When orthorhombic Pt5PdCo6 intermetallic (space group Immm, no. 71) ((001) plane strained biaxially by +1.6%) is calculated with EAM (force field), the avg. in-plane stress (+ = tension) is 3.071 GPa.
When rhombohedral FeCo2Ni2 intermetallic (space group R3m, no. 160) ((0001) plane strained biaxially by -0.75%) is calculated with HSE06 (remark: doubtful), the avg. in-plane stress (+ = tension) is -3.576 GPa.
We ran r²SCAN on enargite-type copper selenophosphate (under biaxial strain of -3% in the (001) plane, other dimensions fixed) and found that its avg. in-plane stress (+ = tension) is -5.776 GPa.
We ran r²SCAN on tetragonal Lu4CuIn3 intermetallic (space group P4/mmm, no. 123) ((001) plane strained biaxially by +0.8%) and found that its avg. in-plane stress (+ = tension) is 0.738 GPa.
We ran r²SCAN on Ba2LaTaO6 (space group P21/c) (+2.4% biaxial strain in the (010) plane, other dimensions held) and found that its avg. in-plane stress (+ = tension) is 6.495 GPa.
We ran HSE06 on hexagonal BaRh3Sn2 intermetallic (space group P6/mmm, no. 191) ((11-20) plane strained biaxially by -2%) and found that its avg. in-plane stress (+ = tension) is -5.377 GPa.
We ran PBEsol on tetragonal scheelite lutetium niobate ((001) plane strained biaxially by +2.4%) and found that its avg. in-plane stress (+ = tension) is 7.682 GPa.
We ran PBEsol on tetragonal Y2ZrIr3 intermetallic (space group P4/mmm, no. 123) (under biaxial strain of +2% in the (001) plane, other dimensions fixed) and found that its avg. in-plane stress (+ = tension) is 6.135 GPa.
We ran PBEsol on tetragonal magnesium manganese selenide MgMnSe2 (space group P-4m2, no. 115) (under biaxial strain of +2% in the (001) plane, other dimensions fixed) and found that its avg. in-plane stress (+ = tension) is 2.060 GPa.
We ran r²SCAN on monoclinic gold copper oxide AuCuO (space group P21/m, no. 11) (under biaxial strain of +1% in the (100) plane, other dimensions fixed) and found that its avg. in-plane stress (+ = tension) is 2.283 GPa.
We ran PBEsol on Ti4NbCo5 (space group P4/mmm) (-2.4% biaxial strain in the (100) plane) and found that its avg. in-plane stress (+ = tension) is -2.599 GPa and its spin polarisation near the Fermi level is 4.86 %.
When tetragonal Y2Pt2In intermetallic (space group P4/mbm, no. 127) ((001) plane strained biaxially by +1.5%) is calculated with r²SCAN, the avg. in-plane stress (+ = tension) is 2.361 GPa.